* CoAl (space group #221), under uniaxial tension along [100], all other stress components relaxed: r²SCAN (remark: run without spin, though a magnetic state lies lower at the highest stress) length of the most stretched Co–Co bond at 0% tensile strain 2.820 Å, length of the most stretched Co–Co bond at 1% tensile strain 2.848 Å, length of the most stretched Co–Co bond at 2.5% tensile strain 2.890 Å, length of the most stretched Co–Co bond at 5% tensile strain 2.961 Å, length of the most stretched Co–Co bond at 7.5% tensile strain 3.031 Å, length of the most stretched Co–Co bond at 10% tensile strain 3.102 Å